Computed values

* Y4GaAlN6 (space group C2/m), at the lattice parameters of Y4GaScN6: HSE06 theoretical smallest direct gap 2.589 eV
* Pb2GeS3 (space group Amm2): SevenNet-0 (machine-learned potential) volume 25.5 Å³/atom
* C40 TiSi2 (space group P6222), at 4.5 GPa: HSE06 theoretical band gap 0.00 eV; vs lab value: TiSi2 (face-centred orthorhombic, Fddd) at ambient pressure: band gap 0 eV (a metal, no gap)
* CaB2S4 (space group I4/m): RS-DDH theoretical smallest direct gap 4.270 eV